With PBEsol+DMFT at 600 K with a fixed double counting, paramagnetic, we obtain for ZrFeSb (space group Pnma) (double counting: fixed, kelvin: 600) an energy gap from paramagnetic DMFT of 0.0 eV, a m*/m<sub>band</sub> (DMFT) of 2.2, a DMFT Sommerfeld coefficient C<sub>el</sub>/T per formula unit of 18.2 mJ/(mol K²), a maximum persistent local moment μ<sub>loc</sub> (one Cartesian component, paramagnetic DMFT) of 0.9 μ_B and a largest DMFT instantaneous local moment m<sub>inst</sub> along the spin quantisation axis of 1.93 μ_B.
Calculations on Z phase (CrNTa) (double counting: following, kelvin: 600) with PBEsol+DMFT at 600 K, paramagnetic yield an energy gap from paramagnetic DMFT of 0.0 eV, a m*/m<sub>band</sub> (DMFT) of 1.2, a DMFT Sommerfeld coefficient C<sub>el</sub>/T per formula unit of 2.6 mJ/(mol K²), a maximum persistent local moment μ<sub>loc</sub> (one Cartesian component, paramagnetic DMFT) of 0.1 μ_B and a largest DMFT instantaneous local moment m<sub>inst</sub> along the spin quantisation axis of 1.87 μ_B.
Calculations on Fe<sub>2</sub>Ge<sub>2</sub>Sc (space group I4/mmm) (double counting: fixed, kelvin: 600) with PBEsol+DMFT at 600 K with a fixed double counting, paramagnetic yield an energy gap from paramagnetic DMFT of 0.0 eV, a m*/m<sub>band</sub> (DMFT) of 3.5, a DMFT Sommerfeld coefficient C<sub>el</sub>/T per formula unit of 86.7 mJ/(mol K²), a maximum persistent local moment μ<sub>loc</sub> (one Cartesian component, paramagnetic DMFT) of 1.6 μ_B and a largest DMFT instantaneous local moment m<sub>inst</sub> along the spin quantisation axis of 2.24 μ_B.
With PBEsol+DMFT at 600 K, paramagnetic, we obtain for CuF<sub>4</sub>Mn (space group I4/mcm) (double counting: following, kelvin: 600) an energy gap from paramagnetic DMFT of 6.2 eV, a maximum persistent local moment μ<sub>loc</sub> (one Cartesian component, paramagnetic DMFT) of 4.9 μ_B and a largest DMFT instantaneous local moment m<sub>inst</sub> along the spin quantisation axis of 4.93 μ_B.
Calculations on Co<sub>3</sub>ILa<sub>2</sub> (space group P-3m1) (double counting: fixed, kelvin: 600) with PBEsol+DMFT at 600 K with a fixed double counting, paramagnetic yield an energy gap from paramagnetic DMFT of 0.0 eV, a m*/m<sub>band</sub> (DMFT) of 1.9, a DMFT Sommerfeld coefficient C<sub>el</sub>/T per formula unit of 54.8 mJ/(mol K²), a maximum persistent local moment μ<sub>loc</sub> (one Cartesian component, paramagnetic DMFT) of 1.0 μ_B and a largest DMFT instantaneous local moment m<sub>inst</sub> along the spin quantisation axis of 1.65 μ_B.
Calculations on Pt<sub>3</sub>V (space group Pm-3m) (double counting: fixed, kelvin: 600) with PBEsol+DMFT at 600 K with a fixed double counting, paramagnetic yield an energy gap from paramagnetic DMFT of 0.0 eV, a m*/m<sub>band</sub> (DMFT) of 2.1, a DMFT Sommerfeld coefficient C<sub>el</sub>/T per formula unit of 42.7 mJ/(mol K²), a maximum persistent local moment μ<sub>loc</sub> (one Cartesian component, paramagnetic DMFT) of 1.4 μ_B and a largest DMFT instantaneous local moment m<sub>inst</sub> along the spin quantisation axis of 2.22 μ_B.
Calculations on Fe3Ir4Al (space group P-3m1) (double counting: fixed, kelvin: 600) with PBEsol+DMFT at 600 K with a fixed double counting, paramagnetic yield an energy gap from paramagnetic DMFT of 0.0 eV, a maximum persistent local moment μ<sub>loc</sub> (one Cartesian component, paramagnetic DMFT) of 2.7 μ_B and a largest DMFT instantaneous local moment m<sub>inst</sub> along the spin quantisation axis of 2.89 μ_B.
With PBEsol+DMFT at 600 K with a fixed double counting, paramagnetic, we obtain for FeHf<sub>2</sub>Si<sub>2</sub> (space group Immm) (double counting: fixed, kelvin: 600) an energy gap from paramagnetic DMFT of 0.0 eV, a m*/m<sub>band</sub> (DMFT) of 1.4, a DMFT Sommerfeld coefficient C<sub>el</sub>/T per formula unit of 10.1 mJ/(mol K²), a maximum persistent local moment μ<sub>loc</sub> (one Cartesian component, paramagnetic DMFT) of 0.5 μ_B and a largest DMFT instantaneous local moment m<sub>inst</sub> along the spin quantisation axis of 1.85 μ_B.
Calculations on Cr<sub>2</sub>O<sub>5</sub>Sr<sub>3</sub> (space group Immm) (double counting: following, kelvin: 600) with PBEsol+DMFT at 600 K, paramagnetic yield an energy gap from paramagnetic DMFT of 1.9 eV, a maximum persistent local moment μ<sub>loc</sub> (one Cartesian component, paramagnetic DMFT) of 3.8 μ_B and a largest DMFT instantaneous local moment m<sub>inst</sub> along the spin quantisation axis of 3.88 μ_B.
Calculations on CoFe<sub>3</sub>Lu<sub>2</sub> (space group R-3m) (double counting: fixed, kelvin: 600) with PBEsol+DMFT at 600 K with a fixed double counting, paramagnetic yield an energy gap from paramagnetic DMFT of 0.0 eV, a m*/m<sub>band</sub> (DMFT) of 2.7, a DMFT Sommerfeld coefficient C<sub>el</sub>/T per formula unit of 74.3 mJ/(mol K²), a maximum persistent local moment μ<sub>loc</sub> (one Cartesian component, paramagnetic DMFT) of 1.3 μ_B and a largest DMFT instantaneous local moment m<sub>inst</sub> along the spin quantisation axis of 2.17 μ_B.
With PBEsol+DMFT at 600 K, paramagnetic, we obtain for CrF<sub>2</sub> (space group P2<sub>1</sub>/c) (double counting: following, kelvin: 600) an energy gap from paramagnetic DMFT of 3.5 eV, a maximum persistent local moment μ<sub>loc</sub> (one Cartesian component, paramagnetic DMFT) of 3.9 μ_B and a largest DMFT instantaneous local moment m<sub>inst</sub> along the spin quantisation axis of 3.96 μ_B.
With PBEsol+DMFT at 600 K with no U on the anions, paramagnetic, we obtain for Na5Lu3Fe2O10 (space group C2/m) (double counting: following, kelvin: 600) an energy gap from paramagnetic DMFT of 2.9 eV, a maximum persistent local moment μ<sub>loc</sub> (one Cartesian component, paramagnetic DMFT) of 4.7 μ_B and a largest DMFT instantaneous local moment m<sub>inst</sub> along the spin quantisation axis of 4.70 μ_B.
Calculations on FeO<sub>2</sub> (space group P-31m) (double counting: following, kelvin: 600) with PBEsol+DMFT at 600 K, paramagnetic yield an energy gap from paramagnetic DMFT of 0.0 eV, a maximum persistent local moment μ<sub>loc</sub> (one Cartesian component, paramagnetic DMFT) of 4.5 μ_B and a largest DMFT instantaneous local moment m<sub>inst</sub> along the spin quantisation axis of 4.59 μ_B.
Calculations on CoNi (space group R-3m) (double counting: fixed, kelvin: 600) with PBEsol+DMFT at 600 K with a fixed double counting, paramagnetic yield an energy gap from paramagnetic DMFT of 0.0 eV, a m*/m<sub>band</sub> (DMFT) of 2.2, a DMFT Sommerfeld coefficient C<sub>el</sub>/T per formula unit of 29.9 mJ/(mol K²), a maximum persistent local moment μ<sub>loc</sub> (one Cartesian component, paramagnetic DMFT) of 0.8 μ_B and a largest DMFT instantaneous local moment m<sub>inst</sub> along the spin quantisation axis of 1.62 μ_B.
Calculations on Cu<sub>2</sub>NiS<sub>4</sub>Sn (space group C2) (double counting: fixed, kelvin: 600) with PBEsol+DMFT at 600 K with a fixed double counting, paramagnetic yield an energy gap from paramagnetic DMFT of 0.0 eV, a m*/m<sub>band</sub> (DMFT) of 1.9, a DMFT Sommerfeld coefficient C<sub>el</sub>/T per formula unit of 30.0 mJ/(mol K²), a maximum persistent local moment μ<sub>loc</sub> (one Cartesian component, paramagnetic DMFT) of 0.7 μ_B and a largest DMFT instantaneous local moment m<sub>inst</sub> along the spin quantisation axis of 1.10 μ_B. In the lab, Cu2NiS4Sn (phase not stated) shows an optical gap of 1.35 eV (direct, Cu-rich and Ni-poor film, Tauc plot).
Calculations on F<sub>3</sub>Mn (space group C2/c) (double counting: following, kelvin: 600) with PBEsol+DMFT at 600 K, paramagnetic yield an energy gap from paramagnetic DMFT of 2.6 eV, a maximum persistent local moment μ<sub>loc</sub> (one Cartesian component, paramagnetic DMFT) of 3.9 μ_B and a largest DMFT instantaneous local moment m<sub>inst</sub> along the spin quantisation axis of 3.97 μ_B.